[r2SCAN meta-GGA] TiNiPd (P4/nmm, No. 129): density = 8.57 g/cm³, energy above competing phases = 41 meV/atom, cohesive energy = 4.99 eV/atom, states at Fermi level = 0.77 per eV per atom
[the study of a defect in DD-RSH-CAM (on r2SCAN's structures)] La3AlSe6 (Cmc21), As on Se's site: defect's donor level by DD-RSH-CAM, below the conduction-band bottom = 1.97 eV, defect's acceptor level by DD-RSH-CAM, above the valence-band top = 0.96 eV, defect's deepest level by DD-RSH-CAM, from the nearer band edge = 0.96 eV
[r2SCAN meta-GGA] CaSc8SiS10 (P1, No. 1): bulk modulus = 72 GPa
[r2SCAN+D4] Y5Cu2O4(OH)2Se2S2 (R-3m): energy of formation = -2.4 eV per atom
[r2SCAN with independent particles and HSE06's gap, at long wavelengths] Mg3Al2Si3O12 (Ia-3d, No. 230), gap: HSE06, wavelength: 589, thickness: 500: long-wave refractive index by independent particles = 1.68, long-wave birefringence by independent particles = 0.000 [experimental value: refractive index = 1.714 (garnet (pyrope), at 589 nm, pure synthetic)]
[HSE06 hybrid DFT] BiO (R-3m): calculated least direct gap = 0.61 eV
[HSE06 hybrid DFT] Rb2NiTe2 (C2/m, No. 12): calculated least direct gap = 2.23 eV, calculated band gap with spin-orbit coupling = 1.30 eV
[G0W0 from r2SCAN] Ba2CaBeO4 (P2_1/c, No. 14): calculated band gap by G0W0 = 5.15 eV
[r2SCAN meta-GGA] MnFeRh2 (Fm-3m, No. 225): largest atomic moment = 3.87 μB, magnetisation = 1.92 T, size of the spin polarisation at Fermi level = 63 %, lead of parallel spins over the best other order = 131 meV per magnetic atom
[r2SCAN meta-GGA] CsAsO3 (P2_1/c, No. 14): electronic permittivity by r2SCAN = 2.67
[DFT (PBEsol)] Ca3GaO (Pm-3m, No. 221): calculated band gap = 0.0 eV
[r2SCAN meta-GGA] Ta2NbW6Os (P4/mmm), (110) surface: work function = 4.7 eV
[r2SCAN+rVV10] CdZn7P16 (C2, No. 5): shear modulus = 44 GPa, Young's modulus = 112 GPa
[r2SCAN meta-GGA] manganosite (MnO): calculated band gap = 1.7 eV [experimental value: band gap = 3.6 eV (298 K)]
[HSE06 hybrid DFT] MgZnSiO4 (Pnma, No. 62): calculated least direct gap = 5.59 eV, density = 4.12 g/cm³, energy above competing phases = 44 meV/atom
[r2SCAN meta-GGA] CsLa3SnTe3 (P2_1/m, No. 11), (102) surface plane: surface energy = 0.4 J/m²